Calculated properties

Calculations on BaRuPF (No. 129) (uniaxial [100] strain of +2%) with MS-PBEl yield a computed band-gap energy of 0.00 eV.
Experiment gives unstrained GaS (P63/mmc) a band gap of 2.4 eV (approximate). With MS1, we obtain for beta-GaS (uniaxial [11-20] strain of +0.75%) a computed band-gap energy of 2.08 eV.
Calculations on VHfCN (No. 160) (uniaxial [1-100] strain of -0.75%) with r²SCAN yield a computed band-gap energy of 0.00 eV.
With HSE, we obtain for MnPd8 (No. 139) (collinear AFM, moments changing sign from one (101) plane to the next) a computed band-gap energy of 0.00 eV.
Calculations on CoPt2Ni3Si6 (No. 99) with M06-SX yield a computed band-gap energy of 0.00 eV.
Calculations on In4AlGa5As8Bi2 (No. 5) (shear strain of +0.75% between the [010] and [100] directions) with r²SCAN yield a computed band-gap energy of 0.00 eV.
With HSE06@PBE, we obtain for MgSnO2 (No. 59) a computed band-gap energy of 2.43 eV.
With HSE, we obtain for LiZrPdTl (No. 215) a computed band-gap energy of 0.00 eV.
With HSE, we obtain for CsMgIrCl6 (No. 149) a computed band-gap energy of 3.91 eV.
With GGA-PBEsol, we obtain for YPt2Pb (No. 194) a computed band-gap energy of 0.00 eV.
Calculations on Mn5PtPdNi3 (No. 38) with HSE yield a computed band-gap energy of 0.00 eV.
Calculations on Hf2Nb2WC5 (No. 160) (+0.8% equibiaxial strain in (0001)) with HSE yield a computed band-gap energy of 0.00 eV.
In the lab, unstrained MgSiO3 (enstatite, Pbca) shows a band gap of 8.8 eV (300 K, normal-incidence specular reflectance). Calculations on MgSiO3 (No. 14) (+2% equibiaxial strain in (100)) with DD-PBE0 yield a computed band-gap energy of 8.43 eV.
Calculations on C5H6N2O4 (P-1) (+2% biaxial strain in the (010) plane) with DD-RSH-CAM yield a computed band-gap energy of 7.68 eV.
With HSE, we obtain for Ba2TlSbO6 (No. 225) (-1.5% equibiaxial strain in (001)) a computed band-gap energy of 1.29 eV.
Calculations on Cu2CdGeS3Se (No. 8) with PBEsol+D3(BJ) yield a computed band-gap energy of 0.25 eV.